## SrPdZnAsSb [P4/nmm]
MS-B86bl results
volume: 22 Å³/atom